1. In4AuAg (space group P-6m2, #187), 3/3 superlattice: HSE06 hybrid DFT (remark: doubtful: differences from other cells or methods may come from unequal k-meshes, smearings or other settings) density of electronic states g(E) within roughly 0.4 eV on either side of the Fermi level 0.307 states/eV per atom
2. CoBa2Ge (space group R3m, #160): r2SCAN meta-GGA average volume per atom 35.1 A^3/atom
3. PdNiTl2Cs2Se4 (space group Pmn21, #31), 2/2 superlattice: r2SCAN meta-GGA heat of formation -0.69 eV/atom
4. Zn6CuGaTi4 (space group P2/c, #13), 2/2 superlattice: r2SCAN meta-GGA net magnetic moment μ 0.45 μB/atom